HfZrO4 (space group Pc), La on Zr's site next to W on Hf's site, polar orthorhombic phase, Hf and Zr in alternate (001) planes, charge -2, spin 3/2, about C1 symmetry, nucleus: O with 2 Zr at 2.01 to 2.14 Å and 1 W at 2.06 Å, 2.06 Å from the atom with the most spin; PBEsol on HSE06 geometries; ¹⁷O Fermi contact term -3.29 MHz; ¹⁷O dipolar hyperfine coupling T (A∥ = a<sub>iso</sub> + 2T) 1.96 MHz; Voronoi spin population of the atom 0.117 electrons
zircon-type hafnium silicate, phosphorus–hydrogen defect pair (P<sub>Si</sub>–H<sub>i</sub>), charge -1, spin 1/2, about C1 symmetry, nucleus: O with 1 Si at 1.63 Å and 2 Hf at 2.12 to 2.27 Å, 3.17 Å from the atom with the most spin; HSE (remark: this charge is never the stable one); ¹⁷O Fermi contact term -19.1 MHz; ¹⁷O dipolar hyperfine coupling T (A∥ = a<sub>iso</sub> + 2T) -3.11 MHz; Voronoi spin population of the atom 0.031 electrons; site-projected net spin of s character (PAW sphere) 0.002 electrons; p-projected spin magnetization within the atom's PAW sphere 0.013 electrons
m-zirconium dioxide, fluorine–hafnium defect pair (F<sub>O</sub>–Hf<sub>Zr</sub>), charge 0, spin 1/2, on the O site with 3 Zr at a mean 2.09 Å, about C1 symmetry, nucleus: O with 4 Zr at 2.16 to 2.26 Å, 4.0 Å from the atom with the most spin; HSE; ¹⁷O Fermi contact term -0.66 MHz; ¹⁷O dipolar hyperfine coupling T (A∥ = a<sub>iso</sub> + 2T) -2.44 MHz; electric quadrupole interaction constant eQV_zz/h of O-17 -0.61 MHz; EFG asymmetry parameter η 0.42; Voronoi spin population of the atom 0.026 electrons; p-projected spin magnetization within the atom's PAW sphere 0.008 electrons
hexagonal La2O3 (space group P-3m1), Ge on La's site next to interstitial O, charge +2, spin 1/2, about C1 symmetry, nucleus: O with 1 Ge at 1.77 Å and 3 La at 2.64 to 2.65 Å, 2.71 Å from the atom with the most spin; DD-PBE0 on HSE06 geometries; ¹⁷O Fermi contact term -3.05 MHz; ¹⁷O dipolar hyperfine coupling T (A∥ = a<sub>iso</sub> + 2T) -3.77 MHz; electric quadrupole interaction constant eQV_zz/h of O-17 -6.09 MHz; Voronoi spin population of the atom 0.019 electrons
monoclinic hafnia, niobium–sulfur defect pair (Nb<sub>Hf</sub>–S<sub>O</sub>), charge -1, spin 1, on the O site with 3 Hf at a mean 2.08 Å, about C1 symmetry, nucleus: O with 3 Hf at 2.12 to 2.23 Å and 1 Nb at 2.17 Å, 2.17 Å from the atom with the most spin; PBEsol on HSE06 geometries; ¹⁷O Fermi contact term 0.34 MHz; ¹⁷O dipolar hyperfine coupling T (A∥ = a<sub>iso</sub> + 2T) -2.47 MHz; Voronoi spin population of the atom 0.075 electrons
ZrSiO4 (space group I41/amd), La on Zr's site next to N on O's site, charge 0, spin 1, about Cs symmetry, nucleus: O with 1 Si at 1.61 Å, 1 Zr at 2.16 Å and 1 La at 2.34 Å, 2.76 Å from the atom with the most spin; HSE (remark: the ground state is unsure); ¹⁷O Fermi contact term -1.12 MHz; ¹⁷O dipolar hyperfine coupling T (A∥ = a<sub>iso</sub> + 2T) -1.06 MHz; electric quadrupole interaction constant eQV_zz/h of O-17 -2.99 MHz; EFG asymmetry parameter η 0.46; Voronoi spin population of the atom 0.013 electrons; p-projected spin magnetization within the atom's PAW sphere 0.011 electrons
α-aluminum oxide, calcium–silicon defect pair (Ca<sub>Al</sub>–Si<sub>Al</sub>), charge +1, spin 1/2, about C1 symmetry, nucleus: O with 4 Al at 1.87 to 2.18 Å and 1 O at 2.12 Å, with the most spin; PBEsol on HSE06 geometries; ¹⁷O Fermi contact term -36.0 MHz; ¹⁷O dipolar hyperfine coupling T (A∥ = a<sub>iso</sub> + 2T) -64.5 MHz; electric quadrupole interaction constant eQV_zz/h of O-17 -6.18 MHz; Voronoi spin population of the atom 0.401 electrons
rutile (titanium dioxide), fluorine–magnesium defect pair (F<sub>O</sub>–Mg<sub>Ti</sub>), charge 0, spin 1/2, about C1 symmetry, nucleus: O with 3 Ti at 1.92 to 2.05 Å, 2.77 Å from the atom with the most spin, mean of 2 alike; DD-PBE0 on HSE06 geometries (remark: this charge is never the stable one); ¹⁷O Fermi contact term -2.88 MHz; ¹⁷O dipolar hyperfine coupling T (A∥ = a<sub>iso</sub> + 2T) -4.04 MHz; electric quadrupole interaction constant eQV_zz/h of O-17 1.48 MHz; Voronoi spin population of the atom 0.022 electrons
α-quartz silica (space group #154), arsenic–gallium defect pair (As<sub>Si</sub>–Ga<sub>Si</sub>), charge +1, spin 1/2, about C1 symmetry, nucleus: O with 2 Si at 1.59 to 1.63 Å, 2.55 Å from the atom with the most spin; r2SCAN on HSE06 geometries (remark: HSE06, which gave the structure, may spread the hole too far; in a test radical the isotropic part was over 25% off the all-electron value); ¹⁷O Fermi contact term -12.6 MHz; ¹⁷O dipolar hyperfine coupling T (A∥ = a<sub>iso</sub> + 2T) -13.6 MHz
α-quartz germania, nitrogen–nitrogen defect pair (N<sub>O</sub>–N<sub>O</sub>), charge +1, spin 1/2, about C1 symmetry, nucleus: O with 2 Ge at 1.73 to 1.74 Å, 3.84 Å from the atom with the most spin; r2SCAN on HSE06 geometries (remark: in a test radical the isotropic part was over 25% off the all-electron value); ¹⁷O Fermi contact term -3.63 MHz; ¹⁷O dipolar hyperfine coupling T (A∥ = a<sub>iso</sub> + 2T) -3.32 MHz
antiferrodistortive STO, substitutional cobalt impurity at the titanium site, charge 0, spin 1/2, about C1 symmetry, nucleus: O with 1 Co at 1.83 Å, 1 Ti at 2.13 Å and 4 Sr at 2.63 to 2.79 Å, 1.83 Å from the atom with the most spin; DD-PBE0 on HSE06 geometries (remark: some of the distortion may be the host's own); ¹⁷O Fermi contact term -5.76 MHz; ¹⁷O dipolar hyperfine coupling T (A∥ = a<sub>iso</sub> + 2T) -15.5 MHz; electric quadrupole interaction constant eQV_zz/h of O-17 -7.62 MHz; Voronoi spin population of the atom 0.053 electrons
beta-Ga2O3 (space group C2/m), Fe on Ga's site next to Hf on Ga's site, charge +1, spin 5/2, on the Ga site with 6 O at a mean 2.00 Å and the Ga site with 6 O at a mean 2.00 Å, about C1 symmetry, nucleus: O with 3 Ga at 1.87 to 2.10 Å and 1 Fe at 2.05 Å, 2.05 Å from the atom with the most spin; PBEsol on HSE06 geometries; ¹⁷O Fermi contact term -9.89 MHz; ¹⁷O dipolar hyperfine coupling T (A∥ = a<sub>iso</sub> + 2T) -2.98 MHz; electric quadrupole interaction constant eQV_zz/h of O-17 -2.54 MHz; Voronoi spin population of the atom 0.107 electrons
cubic Y2O3 (space group Ia-3), Sn on Y's site, charge -2, spin 1/2, on the Y site with 6 O at a mean 2.28 Å, about C3 symmetry, nucleus: O with 4 Y at 2.26 to 2.32 Å, 4.64 Å from the atom with the most spin, mean of 3 alike; DD-PBE0 on HSE06 geometries (remark: this charge is never the stable one); ¹⁷O Fermi contact term -0.86 MHz; ¹⁷O dipolar hyperfine coupling T (A∥ = a<sub>iso</sub> + 2T) -0.20 MHz; electric quadrupole interaction constant eQV_zz/h of O-17 -0.82 MHz; Voronoi spin population of the atom 0.002 electrons
magnesium oxide, aluminum–scandium defect pair (Al<sub>Mg</sub>–Sc<sub>Mg</sub>), charge +1, spin 1/2, about C2v symmetry, nucleus: O with 1 Al at 1.93 Å, 4 Mg at 2.05 to 2.35 Å and 1 Sc at 2.20 Å, 2.2 Å from the atom with the most spin, mean of 2 alike; HSE; ¹⁷O Fermi contact term -12.3 MHz; ¹⁷O dipolar hyperfine coupling T (A∥ = a<sub>iso</sub> + 2T) -3.08 MHz; electric quadrupole interaction constant eQV_zz/h of O-17 -1.33 MHz; EFG asymmetry parameter η 0.76; Voronoi spin population of the atom 0.035 electrons; site-projected net spin of s character (PAW sphere) 0.001 electrons
zinc oxide, substitutional rhodium impurity at the zinc site, charge 0, spin 3/2, about C3v symmetry, nucleus: O with 4 Zn at 1.97 to 1.99 Å, 3.21 Å from the atom with the most spin; r2SCAN on HSE06 geometries (remark: in a test radical the isotropic part was over 25% off the all-electron value); ¹⁷O Fermi contact term -2.11 MHz; ¹⁷O dipolar hyperfine coupling T (A∥ = a<sub>iso</sub> + 2T) -0.59 MHz